8-formula-unit perovskite BaZrO₃ cell containing 1 In in place of Zr and 1 H on interstitial sites, lowest-energy ordering sampled, stress-free Pm structure by GGA-PBEsol (remark: not checked against measurements) => lowest optical phonon frequency ω(Γ) for the 41-atom cell with no LO-TO correction 33 cm-1, highest long-wavelength optical phonon frequency (41-atom cell, no longitudinal-transverse splitting) 3212 cm-1
amorphous In-Ga-Zn oxide (In:Ga:Zn = 10:1:1), O atom (bonded to 4 In at 2.09 to 2.30 Å), defect-free, quenched sample 7 by HSE06 on r²SCAN geometries (remark: such values missed their lab check; a learned potential made the glass) => ¹⁷O NMR quadrupolar coupling parameter C_Q 2.47 MHz
monoclinic HfO₂ in P2₁/c, substitutional Tc on the Hf site, charge +2, spin 1/2, about C1 symmetry, nucleus: O with 1 Tc at 1.82 Å and 2 Hf at 2.24 to 2.25 Å, 1.82 Å from the atom with the most spin by r²SCAN on HSE06 geometries (remark: in a test radical the isotropic part was over 25% off the all-electron value) => ¹⁷O hyperfine coupling (Axx + Ayy + Azz)/3 -1.70 MHz, anisotropic ¹⁷O hyperfine coupling constant b (A∥ = a + 2b) -11.4 MHz
clean (0001) surface of β-Si₃N₄, surface N atom (bonded to 2 Si, and to C of the adsorbate; 0.3 Å below the adsorbate-free surface's top heavy atom) beside intact adsorbed RuCp2, adsorbed at a surface density of 0.67 × 10¹⁴ per cm² by r²SCAN on r²SCAN+rVV10 geometries (remark: the surface is metastable, as it has a lower form; partly dissociated, with a bond stretched by over 18%) => N Bader charge (ground state) -1.91 e, Bader charge on core-ionised N, counting the hole's positive charge -1.53 e
amorphous gallium-zinc oxide (5:1 Ga:Zn), Ga atom (bonded to 4 O; 2.46 Å from the defect) at an O vacancy with two H 2.7 and 4.2 Å away (charge +2; as one H on metal and a hydroxyl; the missing O was bonded to 3 Ga; the metals nearest to the vacant site are Ga at 2.0 Å, Ga at 2.1 Å, Ga at 2.4 Å, Ga at 2.8 Å and Ga at 3.4 Å) by HSE06 on r²SCAN geometries (remark: such values missed their lab check; a learned potential made the glass; the sign means little, as η is near 1) => ⁷¹Ga NMR quadrupolar coupling parameter C_Q -17.7 MHz
amorphous In-Ga-Zn-O (In:Ga:Zn = 1:4:1), In atom (bonded to 6 O; 2.58 Å from the defect) at an O vacancy holding two H (charge +2; as one H on metal and a hydroxyl; the missing O was bonded to 3 Ga; nearest metals Ga at 1.5 Å, Zn at 2.9 Å, Ga at 3.0 Å, Ga at 3.0 Å and Ga at 3.0 Å) by HSE06 on r²SCAN geometries (remark: such values missed their lab check, which had only other elements; a learned potential made the glass; includes a lasting rearrangement of the glass; the sign means little, as η is near 1) => C_Q (e²qQ/h) of ¹¹⁵In -170 MHz
ZrSiO₄ in I4₁/amd, vacancy–Y defect pair (V_O–Y_Zr), net charge -1 e by r²SCAN (remark: such values missed their lab check) => initial-state ΔBE(O 1s) vs. defect-free crystal (single atom at r = 2.2 Å from defect center) -0.38 eV, average change in oxygen 1s binding energy from its perfect-crystal value for 2 atoms 2.4 Å from the defect center (initial-state approximation) -0.52 eV, average change in oxygen 1s binding energy from its perfect-crystal value for 2 atoms 2.5 Å from the defect center (initial-state approximation) -0.66 eV, initial-state O 1s core-level binding-energy shift relative to the perfect crystal (single atom 3.2 Å from the defect center, lower value of the 2 inequivalent sites at that distance) -0.66 eV, initial-state ΔEB(O 1s) w.r.t. perfect crystal (one atom at r = 3.2 Å from defect center, higher-valued of 2 site types at this r) -0.59 eV, average change in oxygen 1s binding energy from its perfect-crystal value for 2 atoms 3.3 Å from the defect center (initial-state approximation) -0.15 eV
complex of added F and an N dangling bond (two Si nearest neighbors) in the vicinity of the Si₂N₂O/Si(001) interface, 3.2 Å from interface 2 on the amorphous Si₂N₂O side by HSE (remark: one site in one model) => integrated spin density in charge state 0 0.00 Bohr magnetons, shortest bond length of the F atom, to N, charge state 0 1.398 Å, q_IAO(F), charge state 0 -0.22 e
reaction HfHCpCl2* → HfHCpCl* + Cl* on Hf/N-terminated HfN(100) by r²SCAN+rVV10//rev-vdW-DF2 (remark: this method puts whole depositions too far uphill) => reaction energy E_rxn, non-interacting separate adsorbates 0.10 eV
alpha-Ga₂O₃ in R-3c, interstitial Ni atom, defect charge +2, spin moment 2 μB, concentration 1·10²⁰ cm⁻³, neglecting scattering by free electrons and holes by r²SCAN + T-matrix and Boltzmann transport (remark: this method missed its lab check on dopants that give free carriers; the defect's scattering is probably a little low; leaves out scattering by the defect's spin or reorientation) => average phonon-defect relaxation rate 1/τ at 1.5 THz, force-constant change only 3.8 ns⁻¹, average phonon-defect relaxation rate 1/τ at 2 THz, force-constant change only 13 ns⁻¹, average phonon-defect relaxation rate 1/τ at 3 THz, force-constant change only 100 ns⁻¹, average phonon-defect relaxation rate 1/τ at 4 THz, force-constant change only 150 ns⁻¹, average phonon-defect relaxation rate 1/τ at 6 THz, force-constant change only 100 ns⁻¹, average phonon-defect relaxation rate 1/τ at 8 THz, force-constant change only 190 ns⁻¹
cubic Sc2O3 in Ia-3, N on O's site, net spin 1 μB at charge +4 and 2 μB at charge +3, in a metastable form at charge +3 by DD-r²SCAN (remark: it has rearranged away from the named sites; one charge is never the lowest (negative U); from an extrapolated curve; such barriers missed their lab check, and real ones can be far lower) => classical electron capture barrier at charge +4 from the configuration coordinate diagram 0.74 eV
reaction SiH* → H* + Si* on Si-terminated Mo3Si(110) precovered with 14.8 Si per nm², A = 1.35 nm² by rev-vdW-DF2 (remark: this method missed its lab check on clean surfaces' barriers; the layer has a lower arrangement that the search missed) => change in transition-state energy from the clean surface, with both energies relative to the gas 1.11 eV
fluorinated α-phase Al₂O₃(0001) with 10.2 F per square nanometre, ligand transfer F* + HI → I* + HF, which hands I to a top Al atom (originally bonded to 2 O and 2 F), cell area 1.37 nm² by rev-vdW-DF2//r²SCAN+rVV10 (remark: not checked against measurements; the starting site has a lower form) => energy of the most stable bound state found, relative to the separated reactants -0.40 eV, E(separated products) − E(most strongly bound state found) 0.69 eV
tellurantimony (Sb₂Te₃), substitutional Se on the Te site, at the 3a Wyckoff position with 6 Sb nearest neighbours, average distance 3.17 Å by DD-RSH-CAM => d_min(Se–Sb), q = 0 3.06 Å, Se dopant offset from the lattice site at q = 0 0.02 Å
surface reaction HCOOH* → COOH* + H* over Rh(111) in the presence of 1.3 adsorbed acac groups per nm², 1.57 nm² cell, acac: acetylacetonate by harmonic transition-state theory on optB88-vdW//rev-vdW-DF2 (remark: the same calculation in rev-vdW-DF2 missed its lab check on clean surfaces' barriers; any barrier to entering the layer is left out) => log10(reaction probability per collision from the gas) at 300 °C, site blocking by the layer ignored -0.9
amorphous SiO₂ surface carrying 4.1 × 10¹⁴ OH/cm², band of the Si-O stretch of OH bonded to Si (3 modes per cell) at the reacting site before the step O-H* + O-Hf(OH)3* → (O)2Hf(OH)2* + H2O (earlier: HfCl4 binds at O-H and loses Cl as HCl, then H2O replaces the grafted group's Cl with OH, releasing HCl (three times)), simulation cell of 1.5 nm² by GGA-PBEsol (remark: not checked against measurements; one small patch, and a learned potential made the glass) => infrared band strength per cell for out-of-plane polarisation 62 km/mol
wurtzite GaN in P63mc, Mg on Ga's site next to Mn on Ga's site, charge +1, spin 1, about Cs symmetry, nucleus: Ga with 4 N at 1.93 to 2.02 Å, 3.2 Å from the atom with the most spin, mean of 2 alike by PBEsol on HSE06 geometries => e²qQ/h for ⁶⁹Ga 25.9 MHz, local spin population from Voronoi analysis 0.012 electrons
organosilicate glass (SiCOH) with one methyl group to each Si (modelled as Si22C22O33H66), reaction Si-O + CH3OH → Si-OCH3 + H-O of one molecule with one Si-O bond, at one 1.62 Å bond picked as typical, with the attacked Si bonded to 3 O and 1 C, and the leaving O to 2 Si at an angle of 132° to the bond, with the molecule beside it, before it reacts by r²SCAN+rVV10 (remark: the glass is a bond-switching model) => distance between the attacked Si and the leaving O 1.62 Å, d(Si–O) between the attacked atom and the O from the molecule 5.21 Å, distance between the attacking molecule's oxygen and the transferring hydrogen 0.97 Å, distance d(O–H) between the leaving and transferred atoms 6.23 Å
amorphous gallium-zinc oxide (1:5 Ga:Zn), Zn atom (neighbours O at 1.91, 1.96, 1.98 and 2.19 Å; nearest metal Zn at 2.87 Å; 4.74 Å from the defect) at an O vacancy holding one H (charge 0; as H on metal; the missing O was bonded to 1 Ga and 3 Zn; nearest metals Zn at 1.6 Å, Ga at 1.9 Å, Zn at 2.3 Å, Zn at 2.3 Å and Ga at 3.2 Å) by LAK on r²SCAN geometries (remark: not checked against measurements; a learned potential made the glass; it may ionize in a larger cell; the isotropic part lacks core polarization; this form is never the stable one in HSE06) => ⁶⁷Zn isotropic hyperfine parameter A_iso 10.8 MHz, ⁶⁷Zn hyperfine principal value (smallest in magnitude) 10.2 MHz, principal ⁶⁷Zn HFCC (middle in magnitude) 10.9 MHz, largest-magnitude principal component of the zinc-67 hyperfine interaction 11.4 MHz
bare Cu2O(111), Si atom (in C3H9Si; bonded to 3 C, and to O of the surface) of reacted SiHMe3 (split into C3H9Si (on O) and OH (with O from the slab, with no bond to the surface)), coverage 0.81 per nm² by PBEsol ΔSCF on r²SCAN+rVV10 geometries (remark: not checked against measurements; another termination may be more stable; the surface is metastable, as it has a lower form; includes a rearrangement of the slab; other products may be lower) => core-level Si 2p3/2 binding-energy shift (relative to Si bonded to H and 3 C in gaseous SiHMe3) 0.44 eV
zinc-blende GaP in F-43m, Cd on Ga's site next to S on P's site, charge 0, atom: S with 3 Ga at 2.39 Å and 1 Cd at 2.61 Å, part of the defect by PBEsol ΔSCF on r²SCAN geometries (remark: such values missed their lab check, which had only other elements; one k-point can split like atoms by about 0.3 eV) => S 2p core-level shift with respect to S_P in the +1 charge state -0.51 eV
amorphous In₂O₃ (a-In₂O₃), In atom (bonded to 6 O at 2.11 to 2.27 Å), sample 5, generated by quenching, no defect introduced by HSE06 on r²SCAN geometries (remark: such values missed their lab check, which had only other elements; a learned potential made the glass) => C_Q (e²qQ/h) of ¹¹⁵In -148 MHz
a 6-atom Zn cluster on bare wurtzite ZnO(10-10), unreacted with the surface by r²SCAN+rVV10 (remark: this method missed its lab check; a larger cell may hold a lower, longer shape) => relative energy of the upright or heaped isomer with respect to the flat-lying isomer 0.00 eV
adsorbed AlH(CH₃)₂ splitting into adsorbed AlH(CH₃) and adsorbed CH₃ on the Al-terminated (110) facet of Al₃Ta, precovered with 3.6 N(CH₃)₂ nm⁻², A = 1.4 nm² by harmonic transition-state theory on optB88-vdW//rev-vdW-DF2 (remark: the same calculation in rev-vdW-DF2 missed its lab check on clean surfaces' barriers; the layer rearranges into a higher form than its reference, and a lower one may exist; any barrier to entering the layer is left out; only an estimate, as no saddle converged) => log10(reaction probability per collision from the gas) at 300 °C, site blocking by the layer ignored -0.2